PBE0-D3(BJ)//ωB97X-D3(BJ) run on ligand-exchange channel leading from Si(CH3)3(N(CH3)2) + GeH4 to SiH(CH3)2(N(CH3)2) + GeH3CH3 in the gas phase (remark: not checked against measurements) finished: molar reaction enthalpy Δ_rH at T = 298 K = 19.4 kJ mol⁻¹
LAK on r2SCAN geometries run on amorphous Ga2O3 (a-Ga2O3), Ga atom (bonded to 5 O; 2.50 Å from the defect) at an O vacancy with one H 3.0 Å away (charge -1; as H on metal; the missing O was bonded to 3 Ga; the metals nearest to the vacant site are Ga at 1.0 Å, Ga at 1.8 Å, Ga at 2.5 Å, Ga at 3.0 Å and Ga at 3.2 Å) (remark: such values missed their lab check; a learned potential made the glass; metals trap two of the electrons; includes a lasting rearrangement of the glass) finished: C_Q (e²qQ/h) of ⁷¹Ga = -12.9 MHz
r2SCAN+rVV10 on rev-vdW-DF2 geometries run on bare Ag(111) surface, ordered monolayer of the alkyne C12H5F17 (R-C≡CH → RCC* + ½ H2, R = 1H,1H,2H,2H-perfluorodecyl), 3.47 molecules per square nanometre, with 1 in the computational cell (remark: not checked against measurements) finished: reaction energy per molecule relative to the uncoated surface and gas-phase molecules (negative = favorable) = -1.14 eV, bare-surface work function Φ_0 = 4.51 eV
r2SCAN ΔSCF run on amorphous In2O3 (a-In2O3), O atom (of a hydroxyl; neighbours In at 2.22 Å (which has 6 O), In at 2.25 Å (6 O), In at 2.27 Å (6 O); H at 0.985 Å; 0.98 Å from the defect) at interstitial H (charge +1; as a hydroxyl; nearest metals In at 2.4 Å, In at 2.7 Å, In at 2.8 Å, In at 2.9 Å and In at 3.7 Å) (remark: a learned potential made the glass; without the cell's charged background, about 0.2 eV higher per unit of positive charge) finished: O 1s binding energy relative to the average for oxygen in the defect-free film = 1.65 eV
r²SCAN run on rhombohedral Pb2ZrTiO6 (space group R3m, no. 160), interstitial chromium atom finished: shortest Cr–O bond length, q = 0 = 1.99 angstrom
rev-vdW-DF2 run on clean Rh(111) surface, band of the symmetric C-H stretch of CH3 bonded to Al and Rh (one mode per cell) at the reacting site after the step AlMe3 → AlMe2* + Me*, 1.0 nm² supercell (remark: such values missed their lab check in r2SCAN+rVV10; the product may have lower forms) finished: harmonic vibrational frequency = 2864 cm-1
one-shot HSE06 on r2SCAN+rVV10 orbitals and geometries run on substrate-free TiO2 film (tetragonal rutile, P42/mnm) with (110) orientation and 6 layers of cations, 2×1, bare, 2 Al for Ti and 1 O vacancy per cell (38 Å²), dopants in the cation layer just beneath the outermost one (remark: not checked against measurements) finished: solution energy (taking up corundum and giving off rutile TiO2) = 0.944 eV per Al
r²SCAN run on amorphous La2O3 with one added Rh atom, ensemble mean over amorphous models, lowest-energy site in each (remark: not checked against measurements; a learned potential made the glass) finished: transition level ε(3+/2+) measured from the VBM = 0.78 eV, transition level ε(2+/+) measured from the VBM = 1.30 eV, transition level ε(+/-) measured from the VBM = 2.36 eV